Calculated properties

## (010) Nb2Ta2CN3 surface [C2/m], film thickness 4.5 Å
PBEsol results
specific surface energy: 3.1 J/m^2

## vanadium nickel silicide VNiSi [F-43m], (110) slab, film thickness 5.8 Å
WC results
remark: doubtful: it includes the strain energy of another functional's geometry
specific surface energy: 2.3 J/m^2

## (100) monoclinic NbAlO4 surface, film thickness 17.4 Å
PBEsol results
specific surface energy: 1.5 J/m^2

## (010) ordered Hf0.5Ti0.5Si surface [P21/m], film thickness 7.4 Å
SevenNet-0 (machine-learned potential) results
specific surface energy: 1.9 J/m^2

## Mo2Re [Fmmm], (100) surface, 7.8 Å film
vdW-DF-cx results
specific surface energy: 3.8 J/m^2

## InCu3O2 [P2], (100) surface, 13.7 Å film
PBEsol results
remark: doubtful: it includes the strain energy of another functional's geometry
specific surface energy: 0.6 J/m^2

## V3B2 [P4/mbm], (100) surface, 11.5 Å film
optB86b-vdW results
remark: doubtful: it includes the strain energy of another functional's geometry
specific surface energy: 4.3 J/m^2

## MgPb [Pmma], (100) surface, 10.7 Å film
PBE+D3(BJ) results
remark: doubtful: it includes the strain energy of another functional's geometry
specific surface energy: 0.6 J/m^2